Computed values

GGA-PBE gives the (11-20) surface of In3PAsSb in P3m1 (8.7 Å film) a conduction band minimum below the vacuum level of 3.94 eV.
r²SCAN predicts that the silicon (1 1 1) surface (H-terminated 9.5 Å slab) has a conduction band minimum below the vacuum level of 3.62 eV.
GGA-PBE predicts that the Pb₃GeSn₂ (11-20) surface in #156 (d_slab = 7.1 Å) has a conduction band minimum below the vacuum level of 4.01 eV.
DFT-LDA predicts that a two-dimensional crystal of GaAlTe₂ in #156 (3-layer slab) (remark: doubtful) has a conduction band minimum below the vacuum level of 4.30 eV.
Experimentally, AlAs (F-43m) has an electron affinity of 3.5 eV (300 K). r²SCAN predicts that the wurtzite aluminum arsenide (10-10) surface in #186 (d_slab = 10.4 Å) has a conduction band minimum below the vacuum level of 3.68 eV.
MS2 predicts that a Ge_{P} center in a sheet of phosphorus (1 of 32 replaced) has a conduction band minimum below the vacuum level of 5.27 eV.
GGA-PBE gives the (001) surface of scheelite-type CaMoO4 in I41/a (8.5 Å film) a conduction band minimum below the vacuum level of 3.93 eV.
r²SCAN gives a two-dimensional crystal of As₂Sb₂Br₃Cl₃I₆ (remark: doubtful) a conduction band minimum below the vacuum level of 3.87 eV.
HSEsol gives the zirconium titanate (0 1 0) surface in #11 (d_slab = 7.7 Å) a conduction band minimum below the vacuum level of 3.13 eV.
GGA-PBE gives the InGa₂P₃ (1 1 0) surface in #36 (d_slab = 7.8 Å) a conduction band minimum below the vacuum level of 3.67 eV.
When SiO2 (amorphous) is measured, the electron affinity is 0.9 eV (300 K, approximate). GGA-PBE predicts that the (0 0 1) face of low cristobalite (silica) (d_slab = 8.9 Å) has a conduction band minimum below the vacuum level of 4.46 eV.
WC gives the Ga₂AlAsSb₂ (1 0 0) surface in #44 (d_slab = 8.6 Å) a conduction band minimum below the vacuum level of 4.09 eV.
GGA-PBE gives the zinc blende boron phosphide (1 1 0) surface (d_slab = 6.4 Å) a conduction band minimum below the vacuum level of 5.14 eV.
GGA-PBEsol predicts that the (010) surface of Hg3ZnSe2Te2 in Cm (10.9 Å film) has a conduction band minimum below the vacuum level of 4.53 eV.
HSE06@PBE gives a sheet of Sn4S3Se in Pm (2 layers) (remark: doubtful) a conduction band minimum below the vacuum level of 3.30 eV.
GGA-PBE predicts that a two-dimensional crystal of WMoS₄ in #12 (2-layer slab) has a conduction band minimum below the vacuum level of 4.15 eV.
PBEsol+D3(BJ) gives the (10-10) surface of MgZnSe2 in R-3m (7.7 Å film) a conduction band minimum below the vacuum level of 4.63 eV.
DFT-LDA predicts that the (11-20) surface of Ca2SbCl in P3m1 (4.6 Å film) has a conduction band minimum below the vacuum level of 3.07 eV.
GGA-PBE gives the (100) surface of TiWO5 in Pmn21 (3.8 Å film) a conduction band minimum below the vacuum level of 4.25 eV.
r²SCAN gives the chalcopyrite silver indium sulfide (1 1 0) surface (d_slab = 8.4 Å) a conduction band minimum below the vacuum level of 4.57 eV.
GGA-PBEsol gives the Ga₅As₄Sb (1 0 0) surface in #44 (d_slab = 4.1 Å) a conduction band minimum below the vacuum level of 3.80 eV.
Experiment gives SnSe2 (P-3m1) an electron affinity of 5.18 eV (n-type). PBE+D3(BJ) gives the tin diselenide (1 1 0) surface in #122 (d_slab = 22.3 Å) a conduction band minimum below the vacuum level of 5.05 eV.
GGA-PBE predicts that the SrCdGeTe₄ (1 0 0) surface in #111 (d_slab = 21.0 Å) has a conduction band minimum below the vacuum level of 5.07 eV.
HSE gives the Ge₃Sn (10-10) surface in #164 (H-terminated 10.8 Å slab) a conduction band minimum below the vacuum level of 3.69 eV.